Calculated properties

Formula & Space group & Case & Functional & Remark & Result \\
\hline
Σ5 (210)[001] symmetrical tilt grain boundary of CsCl-type NiAl with interstitial nitrogen & - & solute coverage 1.36 atoms/nm² & DFT-PBEsol & not checked against measurements & ΔE$_{seg}$, most stable site, referenced to the like site in bulk NiAl (negative for binding) -1.58 eV \\
GaAs & F-43m, No. 216 & (110) antiphase boundary, laterally shifted from the ideal geometry, n = 2×10²⁰ cm⁻³ & LDA on r2SCAN geometries & not checked against measurements & fault energy per unit area 424 mJ/m² \\
aqueous conversion of [Hf(O2)(OH)3(H2O)2]⁻ (distorted pentagonal bipyramidal, singlet, ligand bound by 2 O) to [Hf(HO2)(OH)4(H2O)]⁻ (octahedral, singlet, ligand bound by 1 O, protonated at O) & - & balanced by liquid water; ligand, in any protonation state: peroxide & LC-ωPBE-D3(BJ)/SMD//B3LYP-D4 with no outer waters & not checked against measurements & ΔG° at 25 °C 2.0 kJ/mol \\
diamond cubic Si & - & substitutional iron, charge +1, spin 3/2, about Cs symmetry, nucleus: Si with 4 Si at 2.32 to 2.36 Å, 3.95 Å from the atom with the most spin, mean of 2 alike & DD-PBE0 on HSE06 geometries & not fully relaxed; may be spin-contaminated; not a gapped ground state in this method; sensitive to the k-mesh; the isotropic part lacks core polarization & ²⁹Si isotropic hf coupling (A$_{xx}$ + A$_{yy}$ + A$_{zz}$)/3 -3.37 MHz; anisotropic ²⁹Si hyperfine constant b (A∥ = a + 2b) -0.76 MHz \\
unimolecular decomposition of AlCl2(NCO)(g) to AlCl(NCO)(g) and Cl(g) & - & - & ωB97M-V//ωB97X-D3(BJ) & not checked against measurements & bond strength (BDE, 0 K) 5.10 eV \\
SiH3SiHSiH3 adsorbed on Ru/Si-terminated CsCl-type RuSi(110) precovered with 1.2 dmbd per nm² & - & 1.7 nm² cell, dmbd: 2,3-dimethylbutadiene & optB88-vdW//rev-vdW-DF2 & the same calculation in rev-vdW-DF2 missed its lab check on clean surfaces; a bond is so stretched that an adsorbate may be little more than its pieces; an adsorbed state may be short-lived & E$_{form}$ using SiH$_{4}$ gas and H$_{2}$ gas as references -2.13 eV \\
the reaction AlBrI3* → AlBrI2* + I* on Al/Sc-terminated Al3Sc(111) & - & - & optB88-vdW//rev-vdW-DF2 & this method puts whole depositions too far uphill & reaction energy for separately adsorbed reactants and products -0.82 eV \\
HfSiO4 & I41/amd & F on O's site next to a vacancy of Hf, charge -3, Cs symmetry, atom: the defect's F, with 1 Si and 1 Hf as neighbours & DFT-r2SCAN & - & highest local vibrational mode (LVM) frequency with only this atom allowed to move 667 cm^-1; Einstein wavenumber along the intermediate principal axis (all other atoms fixed) 292 cm^-1; lowest vibrational wavenumber from the single-atom partial Hessian (all other atoms frozen) 225 cm^-1 \\
gas-phase reaction SiH(NMe2)3 + NH3 → SiH(NH2)(NMe2)2 + HNMe2 & - & - & r2SCAN-D4//PBE0-D3(BJ) & not checked against measurements; the barrier from the reactants' complex may be much higher & enthalpy of activation at 298 K (one step, relative to separated reactants) 94.4 kJ/mol \\
gaseous MoFCl5⁻ & - & doublet, anion of: pentachlorofluoromolybdenum & ωB97X-D3(BJ) & - & largest ∠Cl–Mo–F 180 deg \\
Ir(EtCp)(chd) adsorbed on Ir(211) & - & chd: 1,3-cyclohexadiene & optB88-vdW//rev-vdW-DF2 & the same calculation in rev-vdW-DF2 missed its lab check on binding energies & ΔG$_{ads}$ (harmonic approximation, 200 °C, 10 Pa) -3.39 eV; ΔG$_{ads}$ (harmonic approximation, 300 °C, 10 Pa) -3.07 eV; ΔG$_{ads}$ (harmonic approximation, 400 °C, 10 Pa) -2.76 eV \\
zinc-blende InP & F-43m & Ga on P's site, net spin 1 μB at charge -1 and 0 μB at charge -2 & r2SCAN + one-dimensional multiphonon theory with HSE06 coupling & other routes probably dominate; such values missed their lab check badly, and real capture can be far faster & electron capture cross-section σ$_{n}$ at 300 K via direct multiphonon emission, defect charge q = -1 before capture 1e-17 cm² \\